DFT results

| formula | space group | system | theory | result |
|---|---|---|---|---|
| AgInGeSe4 | I-4 | uniaxial strain ∥ [001]: +1.5%, transverse dimensions constant | r2SCAN+D3(BJ) | strain-induced change in total energy 0.896 meV atom⁻¹; uniaxial normal stress (compression negative) 0.730 GPa |
| Mg2Zn4SeTe5 | P3m1 | - | r2SCAN meta-GGA | directionally averaged hole effective mass (harmonic mean) 0.328 mₑ |
| NiTi intermetallic | P2_1/m | +2% uniaxial strain parallel to [100] | r2SCAN meta-GGA | electronic DOS in a window of about ±0.2 eV centered on the Fermi energy 0.564 states/eV per atom; ⟨vF⟩ 2.709 10⁵ m/s |
| Li4CuNF2 | Immm | - | GGA-PBEsol | directionally averaged hole effective mass (harmonic mean) 0.945 mₑ |
| CaPtAs2O8 | C2/m | -1% isotropic strain within the (001) plane | PBE0 | theoretical minimum direct band gap 4.353 eV; strain-induced change in total energy 1.169 meV atom⁻¹; ⟨σ∥⟩ (tension positive) -1.407 GPa |
| Ba2SrIn2P4 (barium strontium indium phosphide) | C2/m | - | HSE06 hybrid DFT | volume 28.2 Å3/atom |
| Ge4SSeTe2 | R3m | - | GGA-PBEsol | formation energy per atom -0.16 eV/atom |
| ZrTiSi2 | Pmc21 | - | GGA-PBEsol | electronic DOS in a window of about ±0.4 eV centered on the Fermi energy 0.372 states/eV per atom; arithmetic mean of the Voigt and Reuss shear moduli 98.47 GPa; E_VRH 242.9 GPa; Poisson's ratio (Voigt–Reuss–Hill average) 0.234; polycrystalline longitudinal sound velocity 7.478 km/s; shear sound speed (polycrystalline) 4.409 km/s |
| CdSn4Te5 (cadmium tin telluride) | I4 | - | vdW-DF3-opt1 | volume 30.9 Å3/atom |
| In5GaP4Sb2 | P3m1 | - | r2SCAN meta-GGA | lowest Γ-point phonon frequency excluding acoustic modes (imaginary reported as negative) 26.17 1/cm; isotropic average of the lattice thermal conductivity tensor at 300 K 9.109 W/(m·K); in-plane (⊥ c) lattice thermal conductivity at 300 K 10.58 W/(m·K); average lattice thermal conductivity of the isotopically pure crystal at 300 K 9.153 W/(m·K) |
| Cd4Hg2Se2TeS3 | C2 | - | GGA-PBEsol | theoretical electronic band gap 0.15 eV |
| Ir6Zn3ZrAl2 intermetallic | Immm | +1.5% isotropic strain within the (100) plane | r2SCAN+SOC | theoretical electronic band gap 0.00 eV |